3C-SiC, As at an interstitial site (As(i)), defect charge +1, spin moment 2 μB, concentration 1·10²⁰ cm⁻³, RTA solution at T = 300 K, neglecting scattering by free electrons and holes by HSE06 (partly with r2SCAN force constants) + T-matrix and Boltzmann transport (remark: the same calculation in r2SCAN missed its lab check on dopants that give free carriers; the defect's scattering is probably a little low; leaves out scattering by the defect's spin or reorientation; may not be converged in the phonon mesh; rough, as a distortion around the defect is nearly unstable) => phonon frequency f_50 at 50% of the accumulated κph 1.9 THz, phonon MFP Λ at κ_cum/κL = 50% 2300 nm